{"compound": "chlorinated monoclinic HfO₂ (1̄11), terminal Cl density 2.3 nm⁻², bridging Cl density 6.9 nm⁻²", "system": "surface Hf atom (bonded to 4 O and 3 Cl, and to O of the adsorbate; 1.9 Å below the adsorbate-free surface's top heavy atom) beside intact adsorbed MeOH, coverage 0.76 per nm²", "method": "PBEsol ΔSCF on r2SCAN+rVV10 geometries", "remark": "its lab check passed, but had no case like this; its calibration, in a metal, may not carry over; less sure for a transition metal in a compound", "Hf 4f7/2 core ionization energy (relative to the vacuum level of the surface with no adsorbate, calibrated using one experimental peak) [eV]": 22.97}